Formula	Space group	Case	Method	Result
MgZn7Se8	F-43m	Pt on Mg's site, an ordered alloy	HSE06	nearest-neighbour distance dNN of Pt (neighbour: Se), charge +1 2.45 Å; off-center displacement of Pt (charge state +1) 0.02 Å; nearest-neighbour distance dNN of Pt (neighbour: Se), charge 0 2.47 Å; off-center displacement of Pt (charge state 0) 0.21 Å; nearest-neighbour distance dNN of Pt (neighbour: Se), charge -1 2.49 Å; off-center displacement of Pt (charge state -1) 0.14 Å
2H-molybdenum diselenide	-	Pt at an interstitial site	HSE06	nearest-neighbour distance dNN of Pt (neighbour: Se), charge 0 2.31 Å
alpha-germanium selenide	Pnma	Pt atom occupying a Ge lattice site	HSE06	nearest-neighbour distance dNN of Pt (neighbour: Se), charge 0 2.45 Å; off-center displacement of Pt (charge state 0) 1.51 Å; nearest-neighbour distance dNN of Pt (neighbour: Se), charge -2 2.45 Å; off-center displacement of Pt (charge state -2) 1.12 Å